Simulation summary

compound & space group & case & method & Er–N interatomic distance (2 closest N neighbours) [Å] & Er–N stretching force constant for the 2 nearest N neighbors [eV/Å²] & Er–N distance (3rd to 4th nearest N atoms) [Å] & spring constant for stretching between erbium and the 3rd to 4th closest nitrogen atoms [eV/Å²] \\
\hline
beta-Si$_{3}$N$_{4}$ & P6$_{3}$/m, no. 176 & substitutional Er on the Si site (Er$_{Si}$), charge -1 & r²SCAN & 2.08 & 16.3 & 2.09 & 14.9 \\